CsCrV2O7 in P2/c by r²SCAN+rVV10 (remark: the magnetic order is undecided) → largest atomic moment 2.31 μB, magnetisation 0.24 T, lead of parallel spins over the best other order 0.0 meV per magnetic atom
Sm3WO7 in C2221, No. 20 by r2SCAN meta-GGA → bulk modulus 126 GPa
BaCaSn in Pnma, No. 62 by derived from HSE06, and from the study of doping limits (r²SCAN+rVV10, against HSE06's band edges) → span between the two doping limits 1.99 eV
Tl2BiSbTe4 (001) in P2/m, No. 10 by r²SCAN+rVV10 → semilocal ionisation energy 3.79 eV, semilocal electron affinity 3.45 eV
Bi3ScO6 in R-3, No. 148 by r2SCAN meta-GGA → bulk modulus 70 GPa
YMg4Cu in Cmmm by r2SCAN meta-GGA → formation energy -0.1 eV/atom
Mn2VGe in Fm-3m, No. 225 by r2SCAN meta-GGA → elongation of the equilibrium shape 1, flatness of the equilibrium shape 1, mean surface energy of the equilibrium shape 1.526 J/m², formation energy of a 5 nm particle -0.083 eV per atom, sphericity of the equilibrium shape 0.97
K2Pd2Sb in P4/nmm, No. 129 by r2SCAN meta-GGA → volume 36 Å³/atom
Pt2CuSn in I4/mmm, No. 139 by DFT-LDA → calculated band gap 0.0 eV
NbNi in R-3m, No. 166 by r2SCAN meta-GGA → bulk modulus 209 GPa
ScInSe2 in R-3m, neutral Se vacancy by r2SCAN meta-GGA → change of the net moment by a vacancy 0.00 μB
RuTeSe in P213, No. 198 by r²SCAN+rVV10 → density 8.61 g/cm³, energy above competing phases 12 meV/atom, cohesive energy 4.44 eV/atom